First-principles data

Al4Nb2Zr [I4/mmm] was studied in r²SCAN, where its energy of formation equals -0.5 eV/atom.